## reaction Ru(EtCp)(dmpd)* + O* → Ru(CH3C(CH2)CHC(CH2)CH2)(EtCp)* + OH* on Ru(10-15) precovered with 5.9 O per nm², 1.69 nm² cell, dmpd: 2,4-dimethylpentadienyl
rev-vdW-DF2 results
remark: this method missed its lab check on clean surfaces' barriers; the layer rearranges into a higher form than its reference, and a lower one may exist; the barrier may be far too high, as the path may not begin at the reactant's lowest pose; the search may have missed a lower arrangement of the layer
E_a relative to separately adsorbed reactants: 2.25 eV

## amorphous SiO₂ with a surface OH density of 4.1 nm⁻², reaction O-H* + O-Ga(OH)2* → (O)2Ga(OH)* + H2O (condensation; following O-H* + GaMe3 → O-GaMe2* + CH4 and then O-GaMe2* + H2O → O-GaMe(OH)* + CH4 and then O-GaMe(OH)* + H2O → O-Ga(OH)2* + CH4; the grafted Ga is bonded to one O and one OH of the surface), in-plane supercell area of 1.45 nm²
transition-state theory on HSE06-D3(BJ)//r2SCAN+rVV10 with a CCSD(T) cluster correction results
remark: not checked against measurements; one patch of a glass that a learned potential made; the products lie above the transition state
log10 of the first-order rate constant for barrier crossing in 1/s at 100 °C: 6.6
log10 of the first-order rate constant for barrier crossing in 1/s at 200 °C: 7.8
log10 of the first-order rate constant for barrier crossing in 1/s at 300 °C: 8.6
log10 of the first-order rate constant for barrier crossing in 1/s at 400 °C: 9.2

## amorphous multicomponent oxide with In, Ga and Zn cations in a mole ratio of 2:1:2, O atom (bonded to 2 Ga and 1 Zn; 2.50 Å from the defect) at interstitial H (charge +1; as a hydroxyl; nearest metals Ga at 2.5 Å, Ga at 2.5 Å, Zn at 2.6 Å, In at 2.7 Å and In at 2.7 Å)
r2SCAN results
remark: not checked against measurements; a learned potential made the glass; includes a lasting rearrangement of the glass; without the cell's charged background, about 0.2 eV higher per unit of positive charge; with the core hole its sign may differ
initial-state O 1s core-level binding energy shift relative to the O average in the defect-free film: -0.09 eV
initial-state oxygen 1s core-electron binding energy minus that of the same atom without the defect: -0.08 eV

## gas-phase protolysis Pt(CH3)2Cp(OH) + H2O → Pt(CH3)Cp(OH)2 + CH4
ωB97X-D3(BJ) results
Pt-O distance (new bond, first product): 1.98 Å
Mayer bond order of the first product's new platinum–oxygen bond: 0.86
q_Hirshfeld(Pt) in product 1: 0.59 e
length of the new hydrogen–carbon bond in the second reaction product: 1.10 Å
Mayer bond order of the second product's new hydrogen–carbon bond: 1.00

## GaInZnO₄ (space group R3m), P on the O site (P_O), Wyckoff 3a site, 3-fold coordinated by Ga, mean neighbour distance 1.91 Å
HSE06 results
remark: an unsure finite-size correction; the host's gap may be too narrow; not checked against measurements
(7+/5+) level relative to the valence band maximum: 1.04 eV
(7+/5+) level's depth below the conduction band minimum: 2.01 eV

## the reaction Ti(cyclo[CCHCHCHCH])(Cp)* → Ti(Cp)* + cyclo[CCHCHCHCH]* on Si/Ti-terminated Ti5Si3(0001)
harmonic transition-state theory on optB88-vdW//rev-vdW-DF2 results
remark: the same calculation in rev-vdW-DF2 missed its lab check on barriers; the program warned about an electronic state; the path may rise further; only an estimate, as no saddle converged
log10 of the reverse rate constant in s⁻¹ at 300 °C, per site at unit coverages: 7.5

## gas-phase dissociative electron attachment e⁻ + TaCl3(NMe2) → TaCl3⁻ + NMe2
CCSD(T)//ωB97X-D3(BJ) results
remark: not checked against measurements; a ground state's spin is unsure
thermodynamic energy threshold E_thr at 0 K: 2.52 eV

## O-vacancy defect near the interface of an amorphous La₂O₃ film on amorphous SiO₂, z = 2.2 Å into a-La₂O₃ (z = 0 at interface 2), bonding neighbors: 4 La
HISS results
remark: one site in one model; a metastable level in HSE06; the glass itself may hold the carrier; not converged with the cell's size; a lower structure may be missing; the same calculation in HSE06 missed its lab check
+2/0 trap level above the valence band edge of amorphous La₂O₃: 4.36 eV

## antipolar orthorhombic (Pbca) ZrO2 with Zn on 3.12% of the cation sites and compensating vacancies on 1.56% of the O sites, clamped to the polar phase's (001) plane at 0% biaxial strain, in its own lowest orientation, one quasi-random Zr31ZnO63 cell
HSE06 on r2SCAN+rVV10 geometries results
remark: not checked against measurements
highest occupied electronic level measured from that of the polar Pca2_1 film, with energies lined up at the anions: -0.10 eV
anion-aligned conduction band edge, with the polar Pca21 film's conduction band edge as zero: -0.03 eV

## Ir(cod)Cp adsorbed on Ir(111) precovered with 5.6 NH per nm², 1.61 nm² cell, cod: 1,5-cyclooctadiene
optB88-vdW//rev-vdW-DF2 results
remark: the same calculation in rev-vdW-DF2 missed its lab check on clean surfaces; the layer has a lower arrangement that the search missed; the search may have missed a lower arrangement of the layer; it binds differently on the clean surface
shift in adsorption energy vs. the clean surface (positive if weaker): 0.05 eV

## H-passivated Si(110) (one H per top-layer Si) after substitution of F for H at 0.8 nm⁻², recoil ejection of SiF from the surface, COM kick to SiF along the outward normal, E_recoil = 10.1 eV, 3 Si-Si bonds to slab, group's Si at depth 1.31 Å from topmost atom, A_cell = 1.25 nm², T = 0 K, one run
r2SCAN molecular dynamics results
magnetic moment enclosed by the atom-centred spheres of the SiF at a simulation time of 8.34 fs: 0.00 μB
magnetic moment enclosed by the atom-centred spheres of the SiF at a simulation time of 17.1 fs: 0.00 μB
magnetic moment enclosed by the atom-centred spheres of the SiF at a simulation time of 27.6 fs: 0.00 μB
magnetic moment enclosed by the atom-centred spheres of the SiF at a simulation time of 39.6 fs: 0.15 μB
magnetic moment enclosed by the atom-centred spheres of the SiF at a simulation time of 53.1 fs: 0.08 μB
magnetic moment enclosed by the atom-centred spheres of the SiF at a simulation time of 71.1 fs: 0.09 μB

## conversion of one adsorbed N₂H₄ to 2 adsorbed NH₂ species on the rhodium (211) surface precovered by CH₂CHCH₂ at an areal density of 2.8 per nm², in-plane cell area 1.07 nm²
harmonic transition-state theory on rev-vdW-DF2 results
remark: this method missed its lab check on clean surfaces' barriers
log10 k_fwd (s⁻¹) at 200 °C: 9.1
log10 k_fwd (s⁻¹) at 300 °C: 9.8
log10 k_fwd (s⁻¹) at 400 °C: 10.3
log10 of the reverse rate constant in s⁻¹ at 300 °C, per site at unit coverages: -5.2

## hydroxylated monoclinic HfO₂(-111) surface with terminal and bridging OH densities of 2.3 and 2.3 nm⁻², respectively, reaction O-H* + O-Ga(OH)2* → (O)2Ga(OH)* + H2O (condensation; following O-H* + GaMe3 → O-GaMe2* + CH4 and then O-GaMe2* + H2O → O-GaMe(OH)* + CH4 and then O-GaMe(OH)* + H2O → O-Ga(OH)2* + CH4; the grafted Ga is bonded to one O and one OH of the surface), A = 1.31 nm² per surface cell
RPBE//r2SCAN+rVV10 results
remark: not checked against measurements
reaction energy with products at infinite separation: 1.79 eV
energy change of reaction up to the adsorbed products: 1.11 eV
E_des of the gaseous product: 0.68 eV

## the product complex of the gas-phase protolysis Rh(EtCp)(CO)2 + CH3CH2OH → Rh(CH3CH2O)(CO)2 + EtCpH, singlet; EtCpH: 1-ethylcyclopentadiene
ωB97X-D3(BJ) results
relative entropy at 298 K and 1 bar (vs. separated reactants): -171.2 J/(mol K)
net Hirshfeld charge on the first reactant moiety: 0.27 e

## dissociation equilibrium [Zr(H₂PO₄)(OH)(H₂O)₆]²⁺ ⇄ H⁺ + [Zr(HPO₄)(OH)(H₂O)₄]⁺ + 2 H₂O in aqueous medium, ligand, in any protonation state: phosphate
r2SCAN-D4/SMD//B3LYP-D4 with no outer waters and a literature proton hydration energy results
remark: the same calculation in ωB97M-V/SMD missed its lab check; the method's mean absolute error on like measurements is 4.0 log units
pKa value at 25 °C: -4.9

## monoclinic ZrO₂, Ta–La complex (Ta_Zr–La_Zr), charge +1, spin 1/2, about C1 symmetry, nucleus: O with 3 Zr at 2.06 to 2.16 Å, 2.79 Å from the atom with the most spin
HSE06 results
remark: a lower, rearranged state exists; the sign means little, as η is near 1
C_Q(¹⁷O): -0.62 MHz
electric field gradient asymmetry parameter: 1

## magnesium and hafnium co-doped zinc blende Al₀.₇₅Sc₀.₂₅N, 4.17 at.% Mg and 4.17 at.% Hf on the cation sublattice, σ = 0, single SQS configuration, Al₃₂Sc₁₂Hf₂Mg₂N₄₈
PBEsol results
remark: not checked against measurements
lattice parameter a: 4.530 Å

## AlN(10-10) slab with a single H adsorbed on every top-layer N and a single OH on every top-layer Al, band of the bend of OH bonded to Al (mixed with the Al-O stretch of OH bonded to Al; 3 modes per cell) at the reacting site before the step O-H* + SiMe3(NMe2) → O-SiMe3* + HNMe2, in-plane cell area of 0.9 nm²
rev-vdW-DF2 results
harmonic freq. (intensity-weighted avg.): 831 cm^-1

## TaN (space group P-62m), In impurity, rich limits from the elemental reference phases or the onset of spontaneous vacancy formation, neglecting secondary compound phases
optB86b-vdW on r2SCAN geometries results
remark: the same calculation in r2SCAN missed its lab check; may not be converged with the cell's size; this route is in doubt
equilibrium E_a for Ta-vacancy-assisted diffusion from the ground-state site, Ta-rich: 7.50 eV
equilibrium E_a for Ta-vacancy-assisted diffusion from the ground-state site, N-rich: 4.82 eV

## ordered Hf₀.₅Zr₀.₅O₂ (space group Cmmm), Ba on the Hf site (Ba_Hf)
DD-RSH-CAM results
remark: this charge state isn't settled
nearest-neighbour Ba–O distance, charge state +2: 2.36 Å
off-centre displacement of the Ba atom at charge +2: 0.60 Å
nearest-neighbour Ba–O distance, charge state +1: 2.38 Å
off-centre displacement of the Ba atom at charge +1: 0.98 Å
nearest-neighbour Ba–O distance, charge state -1: 2.39 Å
off-centre displacement of the Ba atom at charge -1: 0.44 Å

## organosilicate glass (SiCOH) with CH2 as a quarter of its bridges (modelled as Si32C16O48H32), reaction Si-O + H2S → Si-SH + H-O of one molecule with one Si-O bond, at one 1.62 Å bond picked as typical, with the attacked Si bonded to 4 O, and the leaving O to 2 Si at an angle of 136° to the bond
r2SCAN on r2SCAN+rVV10 geometries results
remark: the same calculation in r2SCAN+rVV10 missed its lab check on reaction energies; the glass is a bond-switching model
reaction energy relative to the gas-phase molecule and the pristine glass (negative = exothermic): 1.69 eV

## the transition state of the gas-phase protolysis Ti(N(CH3)2)3Cp + N2H4 → Ti(N(CH3)2)3(NH2NH) + CpH, singlet path
ωB97X-D3(BJ) results
interatomic distance R(H-C) of the incipient bond: 1.41 Å
Mayer bond order between the bond-forming H and C atoms: 0.55

## rutile-type TiO₂ with 1 Nd and 1 Ta substituted on the Ti sublattice per 16-formula-unit cell, most stable configuration found, cell and ions fully relaxed, Cm symmetry, ideal rutile axes (a ≤ b)
LDA results
remark: not checked against measurements; the rutile cell is partly reconstructed; the rutile cell can't hold a distortion that may lower it; undoped rutile TiO2 comes out much too soft; includes local shifts around the defects
mean polar displacement Δ_Ti along a: 0.007 Å
average b-axis polar displacement of titanium atoms: 0.007 Å
average polar displacement of Ti along c: 0.037 Å

## dissociation of Mo(NH₂)Cl₅* into MoCl₅* and NH₂* on Mo/N-terminated β-Mo₂N(001)
r2SCAN+rVV10//rev-vdW-DF2 results
remark: the same calculation in rev-vdW-DF2 missed its lab check; may include the slab's own magnetism; the path may rise further; only an estimate, as no saddle converged; further bonds break past the saddle
activation energy from the adsorbed reactant: 0.48 eV